Computed values

HSE06+D3 predicts that Bi(NH$_3$)$_2$I$_3$ [No. 12] has an energy of formation of -0.4 eV/atom. r2SCAN gives Hf3AlC2 MAX phase [P63/mmc] a width of the hyperbolic range of photon energy of 0.00 eV, a chroma C* of 1, a lightness L* of 73, a redness a* of 0.00, a yellowness b* of 1 and a least plasma energy over polarisations of 1.88 eV.